Simulation summary

* K4BeP2 [R-3m]: GGA-PBEsol (remark: doubtful) static dielectric constant 8.5
* monoclinic K<sub>2</sub>LuInO<sub>4</sub> [P2/m]: r²SCAN (remark: without LO-TO splitting) highest zone-center phonon 520 cm-1
* tetragonal CuPd<sub>2</sub>Sn [P4/mmm]: PET-OMAD-S (machine-learned potential) (remark: doubtful: the cell and its end members may not have kept one structure) energy of mixing from Pd3Sn and Cu3Sn in the Pm-3m structure -29.85 meV/atom
* wurtz-stannite Cu<sub>2</sub>CdSiS<sub>4</sub>, under an applied pressure of 7.5 GPa: r2SCAN+D3(BJ)-ATM mean electronic relative permittivity 6.835, long-wavelength refractive index (mean over directions) 2.614
* monoclinic K<sub>6</sub>Cu<sub>2</sub>IBr<sub>3</sub> [C2]: GGA-PBEsol static dielectric constant 6.4
* trigonal Cd<sub>6</sub>TeSe<sub>5</sub> [P31m]: GLLB-SC hole mass (harmonic mean over directions) 0.272 m_e
* tetragonal Ti<sub>4</sub>WCo<sub>3</sub> [P4/mmm]: r²SCAN calculated band gap 0.00 eV
* SiSn [P63mc], at 4 GPa: PBE0@PBE calculated band gap 1.52 eV